Ti(N(CH3)2)2Cp adsorbed on N/Ti-terminated TiN(100); rev-vdW-DF2; nearest surface N distance from adsorbate Ti 2.05 Å; shortest adsorbate-surface Ti-Ti bond length 2.89 Å; nearest surface Ti distance from adsorbate N 2.20 Å; longest titanium-nitrogen bond length in the adsorbate 2.16 Å; intra-adsorbate C–N bond length 1.47 Å; longest titanium-carbon bond length in the adsorbate 2.46 Å